First-principles data

HSE06 run on CaLa2Ga3 (P4/mmm), +2.4% uniaxial strain along [001] finished: electronic DOS in a window of about ±0.2 eV centered on the Fermi energy = 0.585 states/eV per atom
r2SCAN+rVV10 run on InB3As4 (R3m), at 10 GPa finished: electronic DOS in a window of about ±0.2 eV centered on the Fermi energy = 0.177 states/eV per atom
r2SCAN+SOC run on BaMgPd2Al2 (P-3m1) finished: electronic DOS in a window of about ±0.2 eV centered on the Fermi energy = 0.554 states/eV per atom
r2SCAN run on In2AlP2As (P-3m1) finished: electronic DOS in a window of about ±0.2 eV centered on the Fermi energy = 0.404 states/eV per atom, isotropically averaged Drude plasma energy = 4.988 eV, ab-plane unscreened plasma frequency = 5.038 eV, c-axis Drude plasma frequency = 4.887 eV, (ρλ)_avg over directions = 15.06 10⁻¹⁶ Ω m², ρλ figure of merit for basal-plane transport = 14.53 10⁻¹⁶ Ω m²
SCAN run on ScAl₂Si (Cmcm) finished: electronic DOS in a window of about ±0.2 eV centered on the Fermi energy = 0.464 states/eV per atom
LDA run on In₅PSb₄ (R3m), biaxial ε∥ = +3%, (0001) plane finished: electronic DOS in a window of about ±0.2 eV centered on the Fermi energy = 0.077 states/eV per atom
vdW-DF-cx run on Mo₄Pt₃Ag (Cmm2) finished: electronic DOS in a window of about ±0.2 eV centered on the Fermi energy = 0.684 states/eV per atom
rSCAN run on NiCuSn₄ (P4/mmm) finished: electronic DOS in a window of about ±0.2 eV centered on the Fermi energy = 0.340 states/eV per atom
r2SCAN+SOC run on Cu₇Ge (Fm3̄m) (remark: doubtful: the k-mesh, or the interpolation on it, may be too coarse) finished: electronic DOS in a window of about ±0.2 eV centered on the Fermi energy = 0.255 states/eV per atom
HSE06 run on LaAlGa₂ (P3̄m1) finished: electronic DOS in a window of about ±0.2 eV centered on the Fermi energy = 0.399 states/eV per atom
HSEsol run on BaCa₄Cd (P4/mmm), (001)-plane biaxial strain: +3%, cell clamped out of plane finished: electronic DOS in a window of about ±0.2 eV centered on the Fermi energy = 0.938 states/eV per atom
HSE06 run on Ti₄NbCu₃ (P4/mmm) finished: electronic DOS in a window of about ±0.2 eV centered on the Fermi energy = 0.588 states/eV per atom, spin polarization near the Fermi level = -11.46 %, maximum spin magnetic moment on a single atom = 0.998 μ_B